First-principles data

Ti3Pt3GeSi2 (Imm2) by SevenNet-0 (machine-learned potential) -> softest optical mode frequency at q = 0 (negative if unstable) 51.11 cm-1
In2HfC (P6_3/mmc) by BEEF-vdW -> softest optical mode frequency at q = 0 (negative if unstable) 30.54 cm-1
BaAg2Ga3 (P6/mmm) by PET-OMAD-S (machine-learned potential) -> softest optical mode frequency at q = 0 (negative if unstable) 55.29 cm-1
IrCo2NiSi4 (Pmmm) by PET-OMat-S (machine-learned potential) -> softest optical mode frequency at q = 0 (negative if unstable) -88.10 cm-1
SiGe10C3 (Imm2) by PET-MAD-S 1.6 (machine-learned potential) -> softest optical mode frequency at q = 0 (negative if unstable) -592.1 cm-1
Mn4NiC2As (P-6m2) by DFT-HSE06 (remark: doubtful) -> softest optical mode frequency at q = 0 (negative if unstable) 65.47 cm-1
CuAgSn6 (R-3) by DFT-PBEsol -> softest optical mode frequency at q = 0 (negative if unstable) 26.62 cm-1
Sc4ZrAu (P4/mmm) by PET-OMat-S (machine-learned potential) -> softest optical mode frequency at q = 0 (negative if unstable) 55.92 cm-1
GdScSn (I4/mmm) by PET-OMat-S (machine-learned potential) -> softest optical mode frequency at q = 0 (negative if unstable) 59.59 cm-1
Zr2Co3NiSi4 (P-4m2) by DFT (LDA) -> softest optical mode frequency at q = 0 (negative if unstable) 123.5 cm-1
Ca2NdRuO6 (Fm-3m) by SevenNet-l3i5 (machine-learned potential) -> softest optical mode frequency at q = 0 (negative if unstable) -227.6 cm-1
CsNa2PSe4 (I-42m) by PET-MAD-S 1.6+D3(BJ) (machine-learned potential) -> softest optical mode frequency at q = 0 (negative if unstable) 31.66 cm-1
CdIn4Sb4S (R3m) by PET-OMat-S (machine-learned potential) -> softest optical mode frequency at q = 0 (negative if unstable) 20.20 cm-1
ordered Cd0.8Hg0.2Se0.4Te0.6 (R3m) by PET-OMAD-S (machine-learned potential) -> softest optical mode frequency at q = 0 (negative if unstable) 17.48 cm-1
Au4Ag3 (Immm) by EAM (force field) -> softest optical mode frequency at q = 0 (negative if unstable) 34.31 cm-1
Ba2PbMoO6 (C2/m) by SevenNet-0 (machine-learned potential) -> softest optical mode frequency at q = 0 (negative if unstable) 58.55 cm-1